Calculated properties

According to r2SCAN with half a core hole, an O atom (neighbours Ga at 1.90 Å (which has 4 O), Zn at 2.00 Å (4 O), Zn at 2.03 Å (4 O), Zn at 2.12 Å (4 O)) in amorphous Ga-Zn oxide (Ga:Zn = 1:5) (defect-free, quenched sample 5, 1 eV broadening, energy scale calibrated to ZnO's measured peak) (remark: not checked against measurements; a learned potential made the glass) has a cross section at the 1st of 2 maxima in the O K-edge NEXAFS spectrum of 1.34 Mb and an O K-edge XAS peak cross-section (peak 2 of 2) of 0.61 Mb.
At the r2SCAN with half a core hole level, an O atom (neighbours Ga at 1.83 Å (which has 4 O), In at 2.08 Å (5 O), In at 2.20 Å (6 O)) in amorphous In-Ga mixed oxide with a molar In-to-Ga ratio of 1:2 (sample 3, generated by quenching, no defect introduced, smeared by 1 eV, energy axis anchored to the peak position measured for ZnO) (remark: not checked against measurements; a learned potential made the glass) shows a cross section at the 1st of 2 maxima in the O K-edge NEXAFS spectrum of 0.77 Mb and an O K-edge XAS peak cross-section (peak 2 of 2) of 1.28 Mb.
According to r2SCAN with a full core hole, an O atom (of a hydroxyl; neighbours Zn at 2.12 Å (which has 4 O), In at 2.29 Å (5 O), In at 2.60 Å (6 O); H at 0.986 Å; 0.99 Å from the defect) at interstitial H (charge +1; as a hydroxyl; nearest metals Zn at 2.6 Å, Zn at 2.6 Å, In at 2.8 Å, In at 2.9 Å and Ga at 3.2 Å) in amorphous InGaZnO4 with a low mass density of 5.24 g cm⁻³ (broadening of 1 eV, energy axis shifted so the ZnO peak matches experiment) (remark: not checked against measurements; a learned potential made the glass) has a cross section at the 1st of 2 maxima in the O K-edge NEXAFS spectrum of 1.02 Mb and an O K-edge XAS peak cross-section (peak 2 of 2) of 1.23 Mb.
At the r2SCAN with half a core hole level, an O atom (neighbours Ga at 1.81 Å (which has 4 O), In at 2.13 Å (5 O), In at 2.15 Å (7 O); 2.25 Å from the defect) at an O vacancy (charge +2; the missing O was bonded to 2 In and 2 Ga; nearest metals Ga at 2.2 Å, In at 2.6 Å, In at 2.7 Å, Ga at 2.7 Å and Ga at 3.4 Å) in amorphous In-Ga mixed oxide with a molar In-to-Ga ratio of 2:1 (broadening of 1 eV, energy axis shifted so the ZnO peak matches experiment) (remark: not checked against measurements; a learned potential made the glass) shows a cross section at the 1st of 3 maxima in the O K-edge NEXAFS spectrum of 1.08 Mb, an O K-edge XAS peak cross-section (peak 2 of 3) of 0.86 Mb and a σ_peak (O K-edge XAS, peak 3 of 3) of 0.78 Mb.
At the r2SCAN with a full core hole level, an O atom (neighbours Zn at 1.87 Å (which has 4 O), Ga at 1.90 Å (3 O), In at 2.04 Å (5 O); 3.27 Å from the defect) at an O vacancy (charge 0; the missing O was bonded to 2 Ga and 1 Zn; nearest metals Zn at 1.6 Å, Ga at 1.7 Å, Ga at 2.3 Å, Ga at 2.8 Å and Zn at 3.7 Å) in amorphous 1:2:1 indium-gallium-zinc oxide (broadening of 1 eV, energy axis shifted so the ZnO peak matches experiment) (remark: not checked against measurements; a learned potential made the glass) shows a cross section at the 1st of 3 maxima in the O K-edge NEXAFS spectrum of 0.91 Mb, an O K-edge XAS peak cross-section (peak 2 of 3) of 0.79 Mb and a σ_peak (O K-edge XAS, peak 3 of 3) of 0.44 Mb.
At the LAK with a full core hole on r2SCAN geometries level, an O atom (neighbours In at 2.04 Å (which has 5 O), In at 2.07 Å (5 O), In at 2.10 Å (5 O)) in amorphous 10:1:1 indium-gallium-zinc oxide (sample 4, generated by quenching, no defect introduced, smeared by 1 eV, energy axis anchored to the peak position measured for ZnO) (remark: not checked against measurements; a learned potential made the glass) shows a cross section at the 1st of 3 maxima in the O K-edge NEXAFS spectrum of 0.85 Mb, an O K-edge XAS peak cross-section (peak 2 of 3) of 0.82 Mb and a σ_peak (O K-edge XAS, peak 3 of 3) of 0.34 Mb.
At the LAK with a full core hole on r2SCAN geometries level, an O atom (neighbours In at 2.05 Å (which has 4 O), In at 2.19 Å (5 O), In at 2.22 Å (6 O)) in amorphous In-Ga mixed oxide with a molar In-to-Ga ratio of 1:1 (sample 6, generated by quenching, no defect introduced, smeared by 1 eV, energy axis anchored to the peak position measured for ZnO) (remark: not checked against measurements; a learned potential made the glass) shows a cross section at the 1st of 3 maxima in the O K-edge NEXAFS spectrum of 0.85 Mb, an O K-edge XAS peak cross-section (peak 2 of 3) of 0.77 Mb and a σ_peak (O K-edge XAS, peak 3 of 3) of 0.40 Mb.
At the r2SCAN with half a core hole level, an O atom (of a hydroxyl; neighbours In at 2.13 Å (which has 6 O), Ga at 2.20 Å (5 O), In at 2.25 Å (6 O); H at 0.974 Å; 0.97 Å from the defect) at interstitial H (charge +1; as a hydroxyl; nearest metals Ga at 2.2 Å, In at 2.6 Å, In at 2.6 Å, In at 2.7 Å and In at 2.7 Å) in amorphous In-Ga oxide (In:Ga = 3:1) (1 eV broadening, energy scale calibrated to ZnO's measured peak) (remark: not checked against measurements; a learned potential made the glass) shows a cross section at the 1st of 5 maxima in the O K-edge NEXAFS spectrum of 1.17 Mb, an O K-edge XAS peak cross-section (peak 2 of 5) of 0.84 Mb, a σ_peak (O K-edge XAS, peak 3 of 5) of 0.83 Mb, an O K-edge absorption cross section at the 4th of 5 peaks of 0.89 Mb and an O K-edge absorption cross section at the 5th of 5 peaks of 0.64 Mb.
According to r2SCAN with half a core hole, an O atom (neighbours Zn at 1.98 Å (which has 4 O), In at 2.14 Å (5 O), In at 2.15 Å (6 O), In at 2.39 Å (5 O)) in amorphous In-Zn mixed oxide with a molar In-to-Zn ratio of 5:1 (sample 3, generated by quenching, no defect introduced, smeared by 1 eV, energy axis anchored to the peak position measured for ZnO) (remark: not checked against measurements; a learned potential made the glass) has a cross section at the 1st of 4 maxima in the O K-edge NEXAFS spectrum of 0.89 Mb, an O K-edge XAS peak cross-section (peak 2 of 4) of 0.99 Mb, a σ_peak (O K-edge XAS, peak 3 of 4) of 0.87 Mb and an O K-edge absorption cross section at the 4th of 4 peaks of 0.57 Mb.
At the r2SCAN with a full core hole level, an O atom (neighbours Ga at 1.88 Å (which has 4 O), Ga at 1.92 Å (4 O), Zn at 2.05 Å (4 O), Zn at 2.11 Å (4 O)) in amorphous Ga-Zn oxide (Ga:Zn = 2:1) (defect-free, quenched sample 6, 1 eV broadening, energy scale calibrated to ZnO's measured peak) (remark: not checked against measurements; a learned potential made the glass) shows a cross section at the 1st of 2 maxima in the O K-edge NEXAFS spectrum of 1.23 Mb and an O K-edge XAS peak cross-section (peak 2 of 2) of 1.15 Mb.
According to r2SCAN with a full core hole, an O atom (neighbours Zn at 1.96 Å (which has 4 O), In at 2.17 Å (6 O), In at 2.20 Å (6 O), In at 2.22 Å (6 O)) in amorphous 2:1:3 indium-gallium-zinc oxide (sample 1, generated by quenching, no defect introduced, smeared by 1 eV, energy axis anchored to the peak position measured for ZnO) (remark: not checked against measurements; a learned potential made the glass) has a cross section at the 1st of 3 maxima in the O K-edge NEXAFS spectrum of 1.20 Mb, an O K-edge XAS peak cross-section (peak 2 of 3) of 0.87 Mb and a σ_peak (O K-edge XAS, peak 3 of 3) of 0.38 Mb.
At the LAK with a full core hole on r2SCAN geometries level, an O atom (neighbours Ga at 1.82 Å (which has 4 O), In at 2.04 Å (6 O), In at 2.13 Å (5 O)) in amorphous 2:3:1 indium-gallium-zinc oxide (sample 4, generated by quenching, no defect introduced, smeared by 1 eV, energy axis anchored to the peak position measured for ZnO) (remark: not checked against measurements; a learned potential made the glass) shows a cross section at the 1st of 2 maxima in the O K-edge NEXAFS spectrum of 1.04 Mb and an O K-edge XAS peak cross-section (peak 2 of 2) of 0.43 Mb.